Calculated properties

With DFT-LDA, we obtain for NiAs-type CrTe [P6$_{3}$/mmc, no. 194] (spins ferromagnetic) an electronic DOS in a window of about ±0.4 eV centered on the Fermi energy of 0.659 states/eV per atom, a DOS spin polarization near E$_{F}$ of 42.16 % and a largest local magnetic moment (spin contribution) of 3.272 μB. Experiment gives CrTe (NiAs type, P63/mmc) an ordered moment of 2.45 μB (for Cr). Calculations on Ni$_{4}$ZrAs$_{2}$ [P4$_{2}$/mnm, no. 136] (-2% biaxial strain in the (001) plane) with DFT (PBEsol) yield an electronic DOS in a window of about ±0.4 eV centered on the Fermi energy of 0.684 states/eV per atom, a total energy per atom referenced to zero strain of 9.072 meV atom⁻¹ and an average of the two in-plane principal stresses (tension taken as positive) of -5.815 GPa.